Computed values

ZnInSbPo [R3m], (0001) surface by r2SCAN+rVV10 -> surface energy γ 0.2 J/m2
ThMn$_{2}$B$_{2}$ [I4/mmm], (105) surface by r²SCAN -> surface energy γ 1.9 J/m2